Calculated properties

## CaInAlCl6 (space group P312)
HSE06 results
volume: 30.1 Å³ per atom

## TiPdZnAl (space group F-43m)
r²SCAN+SOC results
volume: 14.8 Å³ per atom